| formula | symmetry | functional | result |
|---|---|---|---|
| ScAlWO6 | P-31c | PBEsol | softest optical mode frequency at q = 0 (negative if unstable) 108.3 cm^-1; average high-frequency dielectric constant 5.199; long-wavelength refractive index n∞ averaged over polarisation directions 2.280; refractive index difference ne − no -0.094 |
| AuAg4Sn | C2/m | HSE06 | softest optical mode frequency at q = 0 (negative if unstable) 54.42 cm^-1 |